First-principles data

1. 3C-SiC (F-43m) with N on 3.12% of the C sites (1.5×10²¹ cm⁻³), periodic array of neutral dopants, at the undoped r2SCAN lattice, no spin-orbit coupling: r²SCAN (remark: the same calculation in HSE06 missed its lab check) Fermi level position with respect to the valence band edge (EF − Ev) 2.356 eV, optical effective mass of electrons m*_opt 0.373 m0, intraband plasma frequency 2.36 eV
2. amorphous In-Ga-Zn oxide (In:Ga:Zn = 4:2:3), In atom (bonded to 6 O; 3.69 Å from the defect) at an O vacancy (charge 0; the missing O was bonded to 2 In and 1 Ga; nearest metals Ga at 1.4 Å, In at 1.8 Å, In at 2.3 Å, Zn at 2.7 Å and Zn at 3.4 Å): r²SCAN (remark: such values missed their lab check, which had only other elements; a learned potential made the glass) ¹¹⁵In nuclear quadrupole coupling constant (C_Q) -136 MHz, quadrupolar asymmetry 0.50
3. single gas-phase pair of neutral Sn and Re atoms, lowest electronic state found, head-on collision, by centre-of-mass energy: scalar-relativistic LDA (remark: not checked against measurements) classical turning point at 300 eV 0.987 Å, classical turning point at 1000 eV 0.743 Å, classical turning point at 3000 eV 0.548 Å
4. gaseous HfCl4(thf), name: tetrachloro(tetrahydrofuran)hafnium: binary-encounter-Bethe (BEB) theory on Hartree-Fock orbitals with an ωB97M-V threshold (remark: not checked against measurements; Hartree-Fock's electronic state may differ from DFT's) 100 eV total electron ionisation (EI) cross-section 25.5 Å², 200 eV total electron ionisation (EI) cross-section 20.3 Å², 500 eV total electron ionisation (EI) cross-section 11.9 Å², 1000 eV total electron ionisation (EI) cross-section 7.22 Å²
5. amorphous WO3 with 4.1 OH per nm² (a model of tungsten's native oxide), reaction MoCl5 → MoCl4* + Cl* at a full inhibitor layer of butanethiol (bound by BuSH + OH* → C4H9S* + H2O; 4.1 per nm²), less one molecule per cell,, 1.46 nm² cell, gas at 10 Pa: transition-state theory on rev-vdW-DF2//r²SCAN+rVV10 (remark: not checked against measurements; a product has no bond to the surface, and might desorb; from a constrained structure, not a true saddle; one patch of a glass that a learned potential made; the product can fall back, so it assumes a further step that takes 1 s; with estimated vibrations) log10 of the net rate per site in s⁻¹ at 250 °C, ignoring competing reactions -3.8, log10 of the net rate per site in s⁻¹ at 400 °C, ignoring competing reactions -5.6, log10 of the net rate per site in s⁻¹ at 550 °C, ignoring competing reactions -7.0
6. gas-phase reaction TaMe5 + H2O → TaMe4(OH) + CH4: ωB97M-V//PBE0-D3(BJ) (remark: not checked against measurements; the barrier from the reactants' complex may be much higher) ΔH‡ (298 K), one step, relative to separated reactants 6.9 kJ/mol, one-step free-energy barrier at T = 298 K and p = 1 bar, measured from the isolated reactants 55 kJ/mol, one-step free-energy barrier at T = 500 K and p = 1 bar, measured from the isolated reactants 86 kJ/mol, one-step free-energy barrier at T = 700 K and p = 1 bar, measured from the isolated reactants 117 kJ/mol
7. SiO2(0001) (α-quartz, 9.7 geminal silanols/nm²), intact adsorbed TaCl5, coverage 0.70 per nm²: r²SCAN on r²SCAN+rVV10 geometries vacuum level with the adsorbate relative to that of the adsorbate-free surface 0.22 eV
8. Si–C bond cleavage in the SiC or SiCO cluster model Si(CH2SiH3)2(OH)-CH2SiH3 by HF in aqueous solution, 3 further explicit waters, etchant at 1 mol/L, dissociative path: ωB97M-V/SMD//B3LYP-D4 (remark: this method missed its lab check) overall free-energy barrier ΔG‡ (25 °C, largest climb from the reactants or any earlier minimum) 149.3 kJ/mol, decadic logarithm of the Eyring–Polanyi rate per bond in s⁻¹ at 25 °C with etchant at 1 mol dm⁻³ -13.4, log10 k_Eyring (second order, per bond, k in L mol⁻¹ s⁻¹, dilute limit, 25 °C) -13.4
9. cubic Sc2O3 in Ia-3, interstitial Li: HSE nearest-neighbor Li-O distance (charge state +1) 1.78 Å, nearest-neighbor Li-O distance (charge state 0) 1.76 Å
10. amorphous InGaZnO4 of low density (5.53 g/cm³), Ga atom (bonded to 4 O; 3.96 Å from the defect) at an O vacancy holding two H (charge 0; as two H on metals; the missing O was bonded to 3 In and 1 Ga; nearest metals Ga at 1.9 Å, In at 2.3 Å, In at 2.4 Å, In at 2.8 Å and In at 3.6 Å): HSE06 on r²SCAN geometries (remark: such values missed their lab check; a learned potential made the glass; includes a lasting rearrangement of the glass) ⁷¹Ga C_Q 11.3 MHz
11. 4H-SiC, Y_{C}, on the 2a site with 4 Si neighbours at a mean 1.89 Å: HSE (remark: the host's gap may be too narrow; not checked against measurements) ε(+1/-1) − Ev 2.54 eV, Ec − ε(+1/-1) 0.60 eV
12. GaN, Mg_{Ga}, charge -1, no free-carrier scattering, 1e20 defects/cm³, averaged over directions: HSE06 (partly with r²SCAN force constants) + T-matrix and Boltzmann transport (remark: the same calculation in r2SCAN missed its lab check on dopants that give free carriers; the defect's scattering is probably a little low) lattice thermal conductivity at 300 K with defect scattering from force-constant changes only 192 W m⁻¹ K⁻¹
13. polar o-HfO2 with 3.12% of the cations replaced by Mg and 1.56% of the O sites left vacant as compensation, (111) film at -2% biaxial strain, one quasi-random Hf31MgO63 cell, uniform polarization reversal with the polar and spacer layers swapping roles: HSE06 on r²SCAN+rVV10 geometries theoretical bandgap energy (at the transition state) 5.70 eV
14. the gas-phase dissociation 1,4-C6H4(NH2)2 → C6H7N2 (SMILES [NH]c1ccc(N)cc1) + H, parent molecule: 1,4-diaminobenzene: ωB97M-V//ωB97X-D3(BJ) (remark: not checked against measurements) BDE at 0 K 3.65 eV
15. reaction N2* → 2 N* on Si-terminated C54-TiSi2(111): harmonic transition-state theory on rev-vdW-DF2 (remark: this method missed its lab check on barriers) log10(k1/s⁻¹), forward step, T = 200 °C 4.1, log10(k1/s⁻¹), forward step, T = 300 °C 5.4, log10(k1/s⁻¹), forward step, T = 400 °C 6.3, log10 of the reverse rate constant in s⁻¹ at 300 °C, per site at unit coverages -12.2, log10 of the probability of reaction per surface impingement from the gas at 300 °C -7.4
16. reaction [Al(HO2)(H2O)5]²⁺ ⇌ [Al(HO2)(OH)(H2O)4]⁺ + H⁺ in aqueous solution, ligand, in any protonation state: peroxide: ωB97M-V/SMD//B3LYP-D4 with 12 explicit outer waters plus a DLPNO-CCSD(T) correction found without them (remark: the same calculation in ωB97M-V/SMD missed its lab check; the method's mean absolute error on like measurements is 1.9 log units) pK_a at 25 °C 6.4
17. gas-phase reaction As(OtBu)3 → As(OH)(OtBu)2 + Me2C=CH2: transition-state theory on ωB97M(2)//PBE0-D3(BJ) (remark: not checked against measurements) log10[k∞(200 °C)/s⁻¹] -10.4, log10[k∞(300 °C)/s⁻¹] -6.1, log10[k∞(400 °C)/s⁻¹] -3.1
18. m-ZrO2 (100) slab in vacuum (P21/c, 6 cation layers), with 1 HF taken up on each face per 28 Å² cell: r²SCAN+rVV10 (remark: not checked against measurements) mean metal–ligand bond distance ⟨d⟩ in metal layer 1 numbered from the surface and averaged over the two faces 2.103 Å, mean metal–ligand bond distance ⟨d⟩ in metal layer 2 numbered from the surface and averaged over the two faces 2.142 Å, mean metal–ligand bond distance ⟨d⟩ in metal layer 3 numbered from the surface and averaged over the two faces 2.143 Å
19. perovskite polymorph of LaScO3, (001) film at -3% biaxial strain, space group P21/m: r²SCAN+rVV10 (remark: not checked against measurements) strain energy with respect to the stress-free structure 117.8 meV per formula unit, average in-plane normal stress (positive in tension) -9.8 GPa
20. reaction Ru(Me-amd)2(CO)2(g) + 2/5 (CH3)3CNH2(g) → Ru(s) + 16/5 CH3NHCHCH2(g) + 2 CO(g) + 3/5 N2(g), Me-amd: N,N'-dimethylacetamidinate: ωB97M(2) with measured sublimation enthalpies (remark: the same calculation in ωB97M-V missed its lab check) 298 K reaction enthalpy 3.17 eV
21. A-La2O3, Va_{La}, net spin 0 μB at charge -1 and 1 μB at charge -2, in a metastable form at charge -2: HISS (remark: a lower electronic state was found; one charge is never the lowest (negative U); the carrier changes its orbital on the way; one vibration describes it poorly; such barriers missed their lab check, and real ones can be far lower) Marcus barrier for conduction-band electron capture by the -1 charge state 0.00 eV
22. bare Co(0001) surface, surface Co atom (bonded to 9 Co, and to Si and Cl of the adsorbate; 0.2 Å above the adsorbate-free surface's top heavy atom) beside reacted Si(nPr)Cl3 (split into C3H7ClSi (on Co) and 2 × Cl (on Co)), coverage 1.19 per nm²: PBEsol ΔSCF on r²SCAN+rVV10 geometries (remark: its lab check passed, but had no case like this; its calibration, in a metal, may not carry over; other products may be lower; about the mean of a spin-split line) binding energy of the Co 2p3/2 photoemission line (zero at the Fermi level, calibrated using one measured line) 778.17 eV
23. beta-Si3N4 in P63/m, Y on Si's site, charge -1: GGA-PBEsol (remark: its small supercell probably lowers the symmetry) nearest-neighbor Y–N distance (2 N atoms) 2.10 Å, harmonic yttrium–nitrogen stretch constant for the 2 closest nitrogen atoms 14.7 eV/Å², Y–N distance (3rd nearest N atom) 2.10 Å, Y–N stretching force constant for the 3rd nearest N atom 13.8 eV/Å², 4th shortest Y–N interatomic distance 2.12 Å, k_stretch(Y–N) for the 4th nearest N 12.9 eV/Å²
24. amorphous Al2O3 with 7.2 OH per nm², HfCl4 adsorbed on a full inhibitor layer of aniline (bound by aniline + OH* → C6H6N* + H2O; 4.5 per nm²), less one molecule per cell,, 1.11 nm² cell: optB88-vdW//r²SCAN+rVV10 (remark: not checked against measurements; one patch of a glass that a learned potential made; the slab has a lower form) adsorption energy of the intact molecule, negative when bound -1.36 eV
25. single gas-phase pair of neutral Ca and Ag atoms, lowest electronic state found: scalar-relativistic r²SCAN excitation energy from the lowest to the next electron configuration found at 0.45 Å 0.46 eV, excitation energy from the lowest to the next electron configuration found at 0.5 Å 0.67 eV, excitation energy from the lowest to the next electron configuration found at 0.6 Å 0.04 eV, excitation energy from the lowest to the next electron configuration found at 1.2 Å 0.75 eV, excitation energy from the lowest to the next electron configuration found at 1.3 Å 0.48 eV, excitation energy from the lowest to the next electron configuration found at 1.4 Å 0.23 eV
26. CH2NH adsorbed on Si-terminated NbSi2(10-12): RPBE//rev-vdW-DF2 (remark: the same calculation in rev-vdW-DF2 missed its lab check on binding energies) G_ads (harmonic), 10 Pa, 200 °C 0.24 eV, G_ads (harmonic), 10 Pa, 300 °C 0.51 eV, G_ads (harmonic), 10 Pa, 400 °C 0.78 eV
27. gas-phase dissociation YEtCl2⁻ (rearranged) → YEtCl⁻ + Cl: ωB97M-V//ωB97X-D3(BJ) (remark: not checked against measurements) dissociation energy D_0 5.35 eV
28. single gas-phase pair of neutral Co and Ba atoms, lowest electronic state found, relative to the separate atoms: scalar-relativistic r²SCAN (remark: not checked against measurements; r2SCAN's free Co atom has a configuration that isn't the lowest in CCSD(T)) pair interaction energy at an interatomic distance of 1.6 Å 4.719 eV, pair interaction energy at an interatomic distance of 1.8 Å 0.046 eV, pair interaction energy at an interatomic distance of 2 Å -1.161 eV, pair interaction energy at an interatomic distance of 2.2 Å -1.830 eV
29. elementary step MoCl2* → MoCl* + Cl* on I-covered Mo(110) with 6.2 preadsorbed I atoms per nm², 1.12 nm² cell: rev-vdW-DF2 (remark: this method missed its lab check on clean surfaces' barriers) activation energy from the adsorbed reactant 0.44 eV, reverse barrier referenced to the products adsorbed separately 0.91 eV, transition-state energy relative to that on the clean surface, both referenced to the gas phase 1.70 eV
30. non-crystalline In–Ga–Zn oxide with [In]:[Ga]:[Zn] = 2:1:3, O atom (bonded to 2 In and 2 Zn; to 3 In and 1 Zn without the defect; 3.75 Å from the defect) at interstitial H (charge +1; as a hydroxyl; nearest metals In at 2.3 Å, Zn at 2.5 Å, In at 2.6 Å, Zn at 3.0 Å and In at 3.1 Å): r²SCAN (remark: such values missed their lab check; a learned potential made the glass) oxygen-17 quadrupolar coupling C_Q 2.86 MHz, quadrupolar asymmetry 0.15
31. gallium zinc oxide (amorphous, 1 Ga per 1 Zn), Zn atom (bonded to 5 O; to 4 O without the defect; 2.50 Å from the defect) at interstitial H (charge -1; as a hydroxyl; nearest metals Ga at 2.3 Å, Zn at 2.5 Å, Zn at 2.8 Å, Zn at 2.9 Å and Zn at 3.0 Å): r²SCAN (remark: not checked against measurements; a learned potential made the glass; metals trap two of the electrons, and in HSE06 such forms are almost never as stable as charge +1; includes a lasting rearrangement of the glass; without the cell's charged background, about 0.2 eV higher per unit of positive charge; with the core hole its sign may differ) initial-state Zn 1s binding energy relative to the average for zinc in the defect-free film -0.13 eV, defect-induced initial-state shift in the Zn 1s binding energy of the same atom 0.02 eV
32. reaction Ir(EtCp)(chd)* → Ir(cyclo[CH2CHCHCHCHCH])(EtCp)* + H* on Ir(211), chd: 1,3-cyclohexadiene: optB88-vdW//rev-vdW-DF2 (remark: this method puts whole depositions too far uphill) reaction energy at infinite separation of the adsorbed species -1.22 eV